* Pd6CuGa (space group P4/mmm), neutral C interstitial, 32-atom cell, from the pure elements: DFT (r2SCAN) formation energy E_f 1.7 eV
* CoNi₂InSb (space group No. 187): SevenNet-0 (machine-learned potential) Voigt–Reuss–Hill shear modulus 29.33 GPa, E_VRH 82.12 GPa, single-crystal elastic constant C11 176.0 GPa, single-crystal elastic constant C12 136.9 GPa, single-crystal elastic constant C13 88.12 GPa, single-crystal elastic constant C33 256.4 GPa
* Ba2InO3Br (space group P4/nmm), (100) surface, 6.4 Å film: hybrid DFT (HSE06) surface energy σ 0.7 J/m^2
* Hf₂TiN₂(001) surface (space group No. 12), 5.6 Å film: PET-OMat-S (machine-learned potential) surface energy σ 2.1 J/m^2
* AgCu₇ (space group No. 10), Li_Cu (site 5 of 5), 1 in 28: hybrid DFT (HSE06) mean density of states in a window of roughly ±0.4 eV centred on EF 0.221 states/eV per atom
* ZrAg₂In (space group No. 225): DFT (r2SCAN) formation energy from the elements -0.2 eV per atom
* In₅AlAs₄Sb₂ (space group No. 156), In_As⁰ (site 2 of 4), 36-atom cell, from the pure elements: DFT (r2SCAN) formation energy E_f 2.4 eV
* MoSiC₂ (space group No. 160): PET-MAD-S 1.6 (machine-learned potential) bulk modulus B0 211 GPa